First-principles data

At the r2SCANh level, K₁₅N₁₆O₁₆ClF₃₂ (P1) shows a ΔHf of -1.36 eV/atom.

According to r²SCAN, the (20-3) surface of Sr4Ag2O5 (C2/m) has an E_surf of 0.64 J m-2.